First-principles data

When a $\mathrm{Cr_{Zn}}$ center in zinc-blende ZnS in F-43m, #216 (total spin moment of 3 μB in the +1 charge state and 4 μB in the 0 charge state) is calculated with r²SCAN (remark: such values missed their lab check), the free-to-bound emission linewidth at 0 K (electron capture in charge state +1) is 0.24 eV and the emission bandwidth at 0 K for hole capture by a center of charge 0 is 0.22 eV.
We ran r²SCAN on $\mathrm{Be_{i}}$-$\mathrm{B_{Ga}}$ in wurtzite gallium mononitride in P6$_{3}$mc, #186 (charge 0, C1 but nearly Cs symmetry, local vibrational mode: the 10th highest of 13, in a phonon gap) (remark: its lab check passed, but had no case like this) and found that its vibrational frequency in the harmonic approximation is 457 cm⁻¹ and its harmonic LVM frequency for ¹⁰B instead of ¹¹B at the defect B site is 460 cm⁻¹.